Calculated properties

Compound  Functional  Remark  Result
amorphous InGaZnO4 (cooled at 270 K/ps)  DD-PBE0  a learned potential made the glass  ε∞ 3.58
fluorinated bixbyite In2O3(111), with 10.1 F per nm²  r2SCAN on r2SCAN+rVV10 geometries  one of several forms of this termination  electronic relative permittivity at the centre of a thin slab, normal to its plane 4.3